Computed values

Formula & Symmetry & Method & Lowest optical phonon frequency at Γ (imaginary shown as negative) [cm^-1] \\
\hline
Ir$_{4}$TiGe$_{3}$ & I4/mmm, No. 139 & PET-OMat-S (machine-learned potential) & -62.41 \\
Ag$_{3}$LaSb$_{2}$ & P-3m1, No. 164 & SOGGA & 64.47 \\
Ga$_{4}$In$_{3}$BN$_{8}$ & P3m1, No. 156 & PET-OMAD-S (machine-learned potential) & -118.5 \\
Zr$_{2}$GeSb$_{3}$ & P-4m2, No. 115 & PET-MAD-S 1.6 (machine-learned potential) & 75.25 \\
Ni$_{7}$LaO$_{12}$ & Im-3, No. 204 & CHGNet 0.3.0 (machine-learned potential) & 75.58 \\
Ga$_{6}$Ba$_{5}$ & P-6m2, No. 187 & HSE06 & 43.80 \\
CsSrH3 & Pm-3m & SevenNet-0 (machine-learned potential) & 29.66 \\
Ni$_{7}$Ta$_{2}$ & C2/m, No. 12 & SevenNet-l3i5 (machine-learned potential) & -56.31 \\